Computed values

compound; case; theory; remark; interatomic distance from the attacked Si center to the attacking H of the reacting molecule [Å]
p-OSG (SiCOH) with 2 CH3 per 3 Si (cell composition Si27C18O45H54); reaction Si-CH3 + H2 → Si-H + CH4 of one molecule with one Si-CH3 bond, product geometry, one site chosen for a low TS energy (before reaction: bond length 1.84 Å, Si under attack bound to 3 O and 1 C, departing C bound to 3 H and 1 Si at 109°, 111° and 112° from the bond); r2SCAN+rVV10; the glass is a bond-switching model; 1.47
7 at.% F-doped silica glass (SiOF) modeled as Si36F8O68; reaction Si-F + H2 → Si-H + HF of one molecule with one Si-F bond, at one 1.58 Å bond picked for a low product, with the attacked Si bonded to 1 F and 3 O, and the leaving F to 1 Si, in the product; r2SCAN+rVV10; the glass is a bond-switching model; 1.45